Calculated properties

Formula; Space group; Case; Method; Remark; Result
MgCd3SSe3; R3m; -; PBEsol; -; atomic volume 27 Å3/atom
Ga2N5Sc2Y; R-3m; -; PBEsol; -; "hole effective mass (harmonic mean over directions) 0.629 m0; shear modulus (VRH average) 90.01 GPa; Young's modulus (Voigt–Reuss–Hill average) 235.4 GPa; elastic tensor component C11 377.5 GPa; elastic tensor component C12 138.7 GPa"
Cd2F6Zn; Immm; -; GLLB-SC; doubtful; hole effective mass (harmonic mean over directions) 3.293 m0
AlGaTi2; Cmmm; -; PET-OMat-S (machine-learned potential); -; atomic volume 16 Å3/atom
Cd3BeSe3Te; P3m1; -; PBEsol; -; lowest Γ-point phonon frequency excluding acoustic modes (imaginary reported as negative) 28.31 1/cm
Al3C3Sc; P63/mmc; ε_biax = +2.25% in the (0001) plane; LDA; without LO-TO splitting; highest phonon wavenumber at q = 0 (without LO–TO splitting) 813 1/cm
3R-NbS2; -; -; GFN1-xTB (tight binding); -; atomic volume 16 Å3/atom
Cl6Li2Re; R-3; -; rVV10; "not the ground state; doubtful"; electron band mass 2.23 m0
LiBaP; P-62m; -; HSE06; -; calculated band-gap energy 1.4 eV
Al3Ru; P42/mnm; keeping the RuIn3 lattice; HSE06@PBE; -; calculated lowest direct band-gap energy E_dir 1.174 eV
delafossite CuEuO2; -; -; r2SCAN; -; calculated band-gap energy 0.0 eV
Si5GeN8; Cc; -2.4% uniaxial strain along [100], other dimensions held; revPBE+D3(BJ); doubtful; hole effective mass (harmonic mean over directions) 1.477 m0